Computed values

Task: estimate the MACE-MPA-0 (machine-learned potential) result for ScTaSbP (P-6m2) (P-6m2 order with 5% unlike pairs).
Answer: energy of formation -0.79 eV/atom

Q: What does MACE-MPA-0 (machine-learned potential) give for orthorhombic platinum cobalt silicide PtCo3Si4 (No. 38)?
A: The bulk modulus is 165 GPa.

Q: What does PBEsol give for orthorhombic CaI2 (calcium iodide) (No. 58) ([010] axis strained uniaxially by +0.8%) (remark: without LO-TO splitting)?
A: The top optical phonon is 193 cm-1.

Q: What does r2SCAN give for hexagonal cadmium indium tin oxide CdIn2SnO6 (No. 187)?
A: The volume is 13.9 Å³/atom.

Task: estimate the PET-MAD-S 1.6+D3(BJ) (machine-learned potential) result for orthorhombic AlB3As4 (No. 44) (remark: doubtful: it relaxed to a cell whose proportions differ from the given one's by over 8%).
Answer: volume 20.7 Å³/atom

Q: What does MACE-MPA-0 (machine-learned potential) give for hexagonal tantalum niobium nitride TaNbN2 (No. 174) (-1.5% (0001) biaxial strain)?
A: The energy relative to the unstrained cell is 9.106 meV/atom and the mean in-plane stress, positive in tension is -8.821 GPa.

Task: estimate the PBE result for tetragonal tungsten hafnium sulfide WHfS4 (No. 82).
Answer: volume 26.5 Å³/atom

Q: What does PW91 give for cubic magnesium hexafluorozirconate?
A: The calculated smallest direct gap is 6.798 eV.